{"formula": "BiSbSe3", "case": "sheet", "xc": "DFT-PBEsol", "electron affinity χ [eV]": 5.02}
{"formula": "Ge₂Sc₂Se₅", "case": "two-dimensional structure", "xc": "DFT-PBE", "electron affinity χ [eV]": 4.88}
{"formula": "WMoO6", "case": "sheet, +2% uniaxial strain in its plane, at right angles to a shortest lattice vector", "xc": "DFT-PBEsol", "remark": "doubtful", "electron affinity χ [eV]": 7.28}
{"formula": "MoSe₂", "case": "two-dimensional structure, biaxial in-plane strain ε = +0.75%", "xc": "DFT-r2SCAN", "electron affinity χ [eV]": 4.16}
{"formula": "HfZrO4", "case": "sheet", "xc": "PW91", "electron affinity χ [eV]": 3.66}
{"formula": "GaSe", "case": "two-dimensional structure", "xc": "HSE06@PBE", "electron affinity χ [eV]": 3.69}
{"formula": "Pb₂S₄Se₃Si₂Te", "case": "two-dimensional structure", "xc": "DFT-HSE06", "remark": "doubtful", "electron affinity χ [eV]": 4.18}
{"formula": "Pb₃S₈Zr", "case": "two-dimensional structure", "xc": "DFT-HSE06", "electron affinity χ [eV]": 6.52}
{"formula": "MoS₄W", "case": "two-dimensional structure, +1.5% uniaxial strain along the shortest lattice vector, other dimensions fixed", "xc": "DFT-PBEsol", "electron affinity χ [eV]": 4.16}
{"formula": "ClGe₂N", "case": "two-dimensional structure, biaxial in-plane strain ε = -1%", "xc": "DFT (LDA)", "electron affinity χ [eV]": 4.38}
{"formula": "MoSeTe", "case": "two-dimensional structure, biaxial in-plane strain ε = -1.2%", "xc": "HSE06@PBE", "remark": "doubtful", "electron affinity χ [eV]": 3.77}
{"formula": "GeSSb₂Te₃", "case": "two-dimensional structure, uniaxial strain εyy = -3%, y in-plane and ⊥ shortest lattice vector", "xc": "DFT-PBE", "remark": "doubtful", "electron affinity χ [eV]": 4.46}
{"formula": "MoSSe", "case": "two-dimensional structure", "xc": "DFT-PBEsol", "remark": "doubtful", "electron affinity χ [eV]": 4.32}
{"formula": "Bi2S3", "case": "sheet, on the lattice of Bi2Se3", "xc": "HSE06@PBE", "electron affinity χ [eV]": 5.51}
{"formula": "S₃SeW₂", "case": "two-dimensional structure", "xc": "DFT-PBE", "remark": "doubtful", "electron affinity χ [eV]": 4.02}
{"formula": "Bi₂MnS₄", "case": "two-dimensional structure", "xc": "revTPSS", "electron affinity χ [eV]": 4.61}
{"formula": "O₃PV", "case": "two-dimensional structure", "xc": "DFT-PBEsol", "remark": "doubtful", "electron affinity χ [eV]": 4.85}
{"formula": "CdGeI₆", "case": "two-dimensional structure, biaxial in-plane strain ε = +1.6%", "xc": "DFT-PBEsol", "electron affinity χ [eV]": 5.68}
{"formula": "CdMoO₆Te", "case": "two-dimensional structure", "xc": "DFT-PBEsol", "electron affinity χ [eV]": 4.81}
{"formula": "S₂Zr", "case": "two-dimensional structure, biaxial in-plane strain ε = +1.5%", "xc": "DFT-PBE", "electron affinity χ [eV]": 5.88}
{"formula": "CrOBr", "case": "sheet", "xc": "DFT-r2SCAN", "electron affinity χ [eV]": 4.62}
{"formula": "BiCdClSe₂", "case": "two-dimensional structure", "xc": "DFT-PBEsol", "electron affinity χ [eV]": 4.92}
{"formula": "HfSTe", "case": "two-dimensional structure, biaxial in-plane strain ε = +1%", "xc": "MS2", "electron affinity χ [eV]": 4.70}
{"formula": "GeI₂LaLu", "case": "two-dimensional structure, biaxial in-plane strain ε = +1.2%", "xc": "DFT-PBEsol", "remark": "doubtful", "electron affinity χ [eV]": 4.31}
{"formula": "S₂V", "case": "two-dimensional structure, constrained to the VSe₂ lattice", "xc": "DFT-r2SCAN", "electron affinity χ [eV]": 5.66}
{"formula": "GeSe", "case": "two-dimensional structure, biaxial in-plane strain ε = +1.5%", "xc": "DFT (LDA)", "electron affinity χ [eV]": 3.71}
{"formula": "S₆TiZr₂", "case": "two-dimensional structure, uniaxial strain εyy = +2.4%, y in-plane and ⊥ shortest lattice vector", "xc": "HSE03", "electron affinity χ [eV]": 5.36}
{"formula": "MoS₁₀Ti₂W₂", "case": "two-dimensional structure", "xc": "optB88-vdW", "electron affinity χ [eV]": 6.23}
{"formula": "GaInS₂", "case": "two-dimensional structure", "xc": "r2SCAN+SOC", "remark": "doubtful", "electron affinity χ [eV]": 4.05}
{"formula": "AsScSe₂Te", "case": "two-dimensional structure, constrained to the ScSbSe₂Te lattice", "xc": "DFT-PBEsol", "remark": "doubtful", "electron affinity χ [eV]": 4.66}
{"formula": "Sb₂Se₂Te", "case": "two-dimensional structure, biaxial in-plane strain ε = +0.75%", "xc": "DFT-PBEsol", "remark": "doubtful", "electron affinity χ [eV]": 4.89}
{"formula": "GaAsP2", "case": "sheet, +0.75% uniaxial strain along a shortest lattice vector", "xc": "HSE06@PBE", "remark": "doubtful", "electron affinity χ [eV]": 4.97}